First-principles data

Q: What does GGA-PBEsol give for the (100) surface of Ba2SbSnP in P21/m (22.1 Å film)?
A: The E_vac − E_CBM is 2.9 eV.

Task: estimate the WC result for a (010) slab of NaCdAs in Pnma (t_film = 8.9 Å).
Answer: E_vac − E_CBM 3.5 eV

Task: estimate the HSE result for a (110) slab of chalcopyrite In0.5Ga0.5Sb (t_film = 8.9 Å).
Answer: E_vac − E_CBM 3.7 eV

Task: estimate the r²SCAN result for a (100) slab of Rb2GeClBr3 in Immm (t_film = 5.2 Å).
Answer: E_vac − E_CBM 2.6 eV

Task: estimate the HSE result for the (101) surface of K2SCl4Br2 in I4/m (11.3 Å film).
Answer: E_vac − E_CBM 3.9 eV

Task: estimate the optB86b-vdW result for a film with its surfaces parallel to the (001) planes of NaSbS2 (about 11 Å thick, with lithium in place of the outermost sodium).
Answer: E_vac − E_CBM 4.6 eV

Task: estimate the r²SCAN result for the (101) surface of Rb2Hg2SnI4 in I4/mmm (18.8 Å film).
Answer: E_vac − E_CBM 4.1 eV

Q: What does HLE16 give for a freestanding sheet of SbS2 in C2/m (2-layer stack) (remark: doubtful)?
A: The E_vac − E_CBM is 4.8 eV.

Task: estimate the HSE12s result for a (11-20) slab of TaTi2O6 in P-31m (t_film = 5.0 Å) (remark: doubtful: this k-mesh is coarse for a metal).
Answer: E_vac − E_CBM 4.0 eV

Task: estimate the r2SCAN+D3(BJ)-ATM result for a (010) slab of ordered Sr0.5Ca1.5Ge in Pmc21 (t_film = 9.0 Å).
Answer: E_vac − E_CBM 2.1 eV

Q: What does HISS give for a (010) slab of MgPdF4 in Cmmm (t_film = 6.7 Å) (remark: doubtful)?
A: The E_vac − E_CBM is 6.7 eV.

Q: What does GGA-PBEsol give for the (10-10) surface of Rb2AuCl in R-3m (6.8 Å film)?
A: The E_vac − E_CBM is 3.1 eV.

Task: estimate the r²SCAN result for a (100) slab of melilite-type Be2Y2SiO7 (t_film = 3.6 Å).
Answer: E_vac − E_CBM 1.8 eV

Task: estimate the HISS result for the (100) surface of InMnF3 in Ama2 (8.1 Å film) (remark: not the ground state).
Answer: E_vac − E_CBM 2.4 eV

Q: What does r²SCAN give for a freestanding sheet of AuCoF6?
A: The E_vac − E_CBM is 7.3 eV.

Q: What does HSEsol give for the (11-20) surface of CaZrO3 in R3c (5.6 Å film)?
A: The E_vac − E_CBM is 1.8 eV.

Task: estimate the N12-SX result for the (100) surface of Ba4As2O in I4mm (5.1 Å film).
Answer: E_vac − E_CBM 1.1 eV

Q: What does r²SCAN give for a (100) film of K2CdGeSe4 (about 8 Å thick (on the ordered crystal's own axes), with S for the outermost Se)?
A: The E_vac − E_CBM is 3.7 eV.

Task: estimate the r2SCAN+rVV10 result for a (110) slab of double perovskite Ba2CaWO6 in Fm-3m (t_film = 11.8 Å).
Answer: E_vac − E_CBM 2.2 eV

Task: estimate the r²SCAN result for a (010) slab of La3PAs2 in Immm (t_film = 12.1 Å).
Answer: E_vac − E_CBM 3.7 eV

Task: estimate the GGA-PBEsol result for a (11-20) slab of SrCa2N2 in P-3m1 (t_film = 11.8 Å).
Answer: E_vac − E_CBM 2.0 eV

Q: What does HISS give for a P_S center (next to 1 Hf and 2 Sn) in a sheet of HfSnS4 (P doping level: 6.25%) (remark: doubtful)?
A: The E_vac − E_CBM is 5.6 eV.

Q: What does r²SCAN give for a (010) slab of BaCaSi in Pnma (t_film = 10.0 Å)?
A: The E_vac − E_CBM is 2.1 eV.

Task: estimate the GGA-PBEsol result for a film with its surfaces parallel to the (110) planes of Pb3SnSe4 (approx. thickness: 12 Å, orientation: {100} (parent cubic basis), substitution: Zn for outermost Sn).
Answer: E_vac − E_CBM 3.7 eV